| formula | space group | functional | remark | result |
|---|---|---|---|---|
| BP (110) [F-43m] on top of Si (110) [Fd-3m], coincidence cell 2 | - | r2SCAN+rVV10 with HSE06 band edges | - | valence band step from the substrate to the film -0.586 eV; conduction band step from the substrate to the film 0.249 eV |
| Si$_3$Ge (112) [P-4m2] [diamond structure (110)] on top of HfO$_2$ (010) [Pbca] | - | r2SCAN+rVV10 with HSE06 band edges | - | valence band step from the substrate to the film 5.01 eV; conduction band step from the substrate to the film -0.171 eV |
| Mo$_2$N (101) [I4$_1$/amd]/YPtSb (110) [F-43m] Schottky contact | - | r2SCAN+rVV10 with HSE06 band edges | this method failed a lab check: a barrier's change between two metals on one substrate | barrier height Φ$_{Bn}$ 0.828 eV; barrier height Φ$_{Bp}$ -0.185 eV |
| Co2CuGe2 | Pmma | r2SCAN | - | theoretical density 8.62 g cm⁻³; formation energy with respect to competing phases 25 meV atom⁻¹; cohesive energy 4.28 eV/atom; total density of states (TDOS) at E$_F$ 0.41 per eV per atom |